{"formula": "Sr2Ga2Al2TeS7", "sg": "Cm", "case": "+2.4% uniaxial strain along [100]", "xc": "GGA-PBEsol", "min. optical phonon freq. at Γ (imag. as negative) [cm^-1]": 47.50, "relative permittivity εr (electronic contribution, averaged over directions)": 5.453, "mean long-wavelength refractive index": 2.335}
{"formula": "In2Ga2P3Sb", "sg": "R3m", "xc": "r²SCAN", "min. optical phonon freq. at Γ (imag. as negative) [cm^-1]": 43.73, "Tr(κL)/3 at 300 K [W/m-K]": 26.91, "lattice thermal conductivity κ⊥ (normal to c) at 300 K [W/m-K]": 29.64, "directionally averaged lattice thermal conductivity at 300 K without isotope scattering [W/m-K]": 27.45}
{"formula": "GeMgP2", "sg": "I-42d", "case": "+2% biaxial strain in the (100) plane, other dimensions held", "xc": "SevenNet-0 (machine-learned potential)", "min. optical phonon freq. at Γ (imag. as negative) [cm^-1]": 108.8}
{"formula": "Ag4Nb", "sg": "I4/m", "case": "-3% biaxial strain in the (001) plane", "xc": "HSE06", "min. optical phonon freq. at Γ (imag. as negative) [cm^-1]": 118.5}
{"formula": "SeTi", "sg": "P63/mmc", "case": "+0.5% uniaxial strain along [0001]", "xc": "LDA", "min. optical phonon freq. at Γ (imag. as negative) [cm^-1]": 177.3}
{"formula": "CdHg4Te8Zn3", "sg": "R3m", "xc": "r²SCAN", "min. optical phonon freq. at Γ (imag. as negative) [cm^-1]": 13.61, "Tr(κL)/3 at 300 K [W/m-K]": 1.140, "lattice thermal conductivity κ⊥ (normal to c) at 300 K [W/m-K]": 1.250, "c-axis lattice thermal conductivity at 300 K [W/m-K]": 0.918, "directionally averaged lattice thermal conductivity at 300 K without isotope scattering [W/m-K]": 1.148}
{"formula": "CHf3N3Zr", "sg": "Pm-3m", "case": "+1.6% biaxial strain in the (110) plane", "xc": "r²SCAN", "min. optical phonon freq. at Γ (imag. as negative) [cm^-1]": 142.4}
{"formula": "Al5N4P", "sg": "I-4m2", "xc": "GGA-PBEsol", "min. optical phonon freq. at Γ (imag. as negative) [cm^-1]": 128.2}